Crystal & Symmetry & System & Theory & Remark & Result \\
\hline
Au$_{10}$PdCu & #12 & - & r²SCAN & - & DOS within ~0.4 eV of E$_F$ 0.304 states/eV per atom \\
hexagonal vanadium diboride & - & vanadium-site lutetium, site fraction 1/8 & r²SCAN & - & DOS within ~0.4 eV of E$_F$ 0.368 states/eV per atom \\
NiSr$_2$O$_3$Cl & #129 & - & r²SCAN & - & DOS within ~0.4 eV of E$_F$ 0.261 states/eV per atom; spin polarization near the Fermi level 53.72 %; max. atomic spin moment m$_s$ 0.933 μB \\
InIr$_2$Sc & #123 & - & r²SCAN & - & DOS within ~0.4 eV of E$_F$ 0.212 states/eV per atom \\
dititanium trisulfide & #148 & titanium-site ruthenium (site 2 of 3), site fraction 1/12 & PBEsol & - & DOS within ~0.4 eV of E$_F$ 0.596 states/eV per atom \\
Pd$_2$Co$_3$ & #194 & palladium-site indium, doped with 25% indium & HSE06 & doubtful: the cell isn't fully relaxed & DOS within ~0.4 eV of E$_F$ 0.403 states/eV per atom; spin polarization near the Fermi level -40.86 %; M$_{tot}$ per cell 12.53 μB; max. atomic spin moment m$_s$ 2.314 μB \\
Cr$_2$Ta & #227 & chromium-site gold, site fraction 1/16 & PBEsol & - & DOS within ~0.4 eV of E$_F$ 1.016 states/eV per atom \\
Al$_2$W$_3$Ti$_3$ & #155 & tungsten-site tantalum, site fraction 1/12 & HSE06 & - & DOS within ~0.4 eV of E$_F$ 0.672 states/eV per atom \\
Mn4FeNi15 & P4/mmm & Co substituting for Ni (site 4 of 6), 6.67% Co & BEEF-vdW & - & DOS within ~0.4 eV of E$_F$ 0.985 states/eV per atom; spin polarization near the Fermi level -3.28 %; M$_{tot}$ per cell 24.44 μB; max. atomic spin moment m$_s$ 3.245 μB \\
Pt$_3$CaB & #187 & boron-site carbon, site fraction 1/6 & PBEsol & - & DOS within ~0.4 eV of E$_F$ 0.247 states/eV per atom \\
HgSn$_2$PbTe$_4$ & #47 & tin-site gold, site fraction 1/8 & LAK & - & DOS within ~0.4 eV of E$_F$ 0.303 states/eV per atom \\
CoBaSi$_2$ & #59 & - & r²SCAN & - & DOS within ~0.4 eV of E$_F$ 0.503 states/eV per atom \\